DFT results

O vacancy near the interface of an amorphous HfO2 layer on a WS2 monolayer, 3.2 Å into the amorphous HfO2 from interface 1, total charge 0, reaction: among the atoms of the O vacancy + H2, a step that breaks Hf-H and forms Hf-H by RPBE (remark: one path at one site in one model; a more direct path may be much lower; the start was held apart, and is no minimum; a doubtful saddle; no saddle lies above both ends; not checked against measurements) => forward reaction barrier 0.00 eV
near-interface Si dangling bond (back bonds: 2 Si, 1 O) in HfSiO4 on Si(001), 0.6 Å into the Si from interface 2, the lower (001) face of Si against HfSiO4, total charge 0, reaction: Si-H → bare Si + H on a nearby anion by r2SCAN (remark: one path at one site in one model; the same calculation in HSE06 missed its lab check) => forward reaction barrier 2.45 eV, E_a,rev 0.55 eV, ΔE = E_final − E_initial 1.90 eV
near-interface Si-O bond (regular, non-defective) in SiO2 on polar-face 4H-SiC, structural model 3, 0.2 Å into the amorphous SiO2 from interface 1, the Si face, (0001), of 4H-SiC against SiO2, total charge 0, reaction: Si-O + H2 → Si-H + H-O by r2SCAN+rVV10 (remark: one path at one site in one model; not checked against measurements) => forward reaction barrier 2.07 eV, E_a,rev 1.83 eV, ΔE = E_final − E_initial 0.24 eV
SiO2 on strained Si0.75Ge0.25(110), lattice-matched in-plane to Si, Si dangling bond (backed by three Si, a centre of the Pb family) near the interface, 0.7 Å into the Si0.75Ge0.25 from interface 2, total charge 0, reaction: Si-H + HF → Si-F + H2 by HISS (remark: one path at one site in one model; an end point may not be fully relaxed; the path dips below its start; not checked against measurements) => forward reaction barrier 1.55 eV
an O dangling bond (backed by one Si) near the interface of SiO2 on Si0.5Ge0.5(001) strained to Si, 5.3 Å into the amorphous SiO2 from interface 1, total charge 0, reaction: O-H → bare O + H on a nearby anion by r2SCAN (remark: one path at one site in one model; not checked against measurements) => forward reaction barrier 2.89 eV, E_a,rev 0.45 eV, ΔE = E_final − E_initial 2.43 eV
vacant O site near the boundary between non-crystalline HfO2 and non-crystalline SiO2 (model 2), 1.8 Å into the amorphous HfO2 from interface 1, total charge 0, reaction: among the atoms of the O vacancy + H2, a step that breaks Hf-O, Hf-O, Hf-H, Hf-H, Hf-O and Hf-O and forms Hf-H, Hf-H, Hf-O and Hf-H by RPBE (remark: one path at one site in one model; a more direct path may be much lower; not checked against measurements) => forward reaction barrier 0.43 eV, E_a,rev 1.01 eV
oxygen vacancy near the Al2SiO5/GaN(0001) interface, 5.0 Å into the amorphous Al2SiO5 from interface 1, the Ga face, (0001), of GaN against Al2SiO5, total charge 0, reaction: the O vacancy + H2 → 2 H on its cations by HISS (remark: one path at one site in one model; may include a change elsewhere in the stack; not checked against measurements) => forward reaction barrier 1.94 eV, E_a,rev 2.67 eV, ΔE = E_final − E_initial -0.73 eV
Ga dangling bond back-bonded to three N atoms near the interface of SiO2 on the polar faces of GaN, 0.7 Å into the GaN from interface 1, the Ga face, (0001), of GaN against SiO2, total charge 0, reaction: among the atoms of Ga-H + HCl, a step that breaks Ga-H and O-H and forms Ga-Cl and H-H by r2SCAN (remark: one path at one site in one model; a more direct path may be much lower; not checked against measurements) => forward reaction barrier 0.41 eV, E_a,rev 0.55 eV
near-interface O vacancy in HfO2/SiO2/strained Si0.75Ge0.25(001) (in-plane lattice constant of Si), 0.7 Å into the amorphous SiO2 from interface 1, the upper (001) face of Si0.75Ge0.25 against SiO2, total charge 0, reaction: Si-Si + HF → Si-F + H-Si by HSE06 (remark: one path at one site in one model; not checked against measurements) => forward reaction barrier 1.25 eV
a regular Si-Si bond near the interface of SiO2 on Si(001) (model 2), 1.9 Å into the Si from interface 1, total charge +1, reaction: Si-H-Si → Si-Si + H on a nearby anion by HISS (remark: one path at one site in one model; not checked against measurements) => forward reaction barrier 1.67 eV
an O vacancy near the interface of Al2O3 on In-terminated InAs(001), 0.4 Å into the amorphous Al2O3 from interface 1, the upper cation-terminated (001) face of InAs against Al2O3, total charge +1, reaction: H in the O vacancy → the vacancy + H on a nearby anion by HSE06 (remark: one path at one site in one model; an end point may not be fully relaxed; not checked against measurements) => forward reaction barrier 1.70 eV, E_a,rev 1.14 eV, ΔE = E_final − E_initial 0.56 eV
an O vacancy near the interface of amorphous Al2O3 on amorphous SiO2, 0.5 Å into the amorphous SiO2 from interface 1, total charge 0, reaction: the O vacancy + H2 → 2 H on its cations by HISS (remark: one path at one site in one model; not checked against measurements) => forward reaction barrier 2.54 eV, E_a,rev 2.98 eV, ΔE = E_final − E_initial -0.45 eV